Computed values

Compound  Symmetry  Case  Functional  Remark  Surface energy [J/m²]
Sc₅Ge₂ (111) surface  C2/c, #15  -  r2SCAN meta-GGA  -  1.33
FeCoB (021) surface  Fmmm, #69  -  r2SCAN meta-GGA  -  2.83
KSiH₃ (211) surface  Pnma, #62  -  r²SCAN+rVV10  -  0.27
Rh₂ZrSi (001) surface  Pnma, #62  -  r2SCAN meta-GGA  -  2.14
La₅Bi₄Se (103) surface  Immm, #71  -  DFT (PBEsol)  -  0.69
Ag6SiO4(SO4)  I41/amd  (100) surface  r2SCAN meta-GGA  -  0.54
GaAl₄Sb₅ (010) surface  Imm2, #44  -  r²SCAN+rVV10  -  0.72
Zr₄AlC₃ (101̄1) surface  P6₃/mmc, #194  -  r2SCAN meta-GGA  -  2.10
Be₂Sn₂AsP₃ (110) surface  C2, #5  -  r²SCAN+rVV10  may be polar  1.17
V₂PtC (0001) surface  P6₃/mmc, #194  -  r2SCAN meta-GGA  -  2.31
CsLaS₂ (101̄4) surface  R3̄m, #166  -  r2SCAN meta-GGA  -  0.34
Ca2InPN4  Pmn21  (120) surface  r2SCAN meta-GGA  perhaps lowered by a distortion  0.99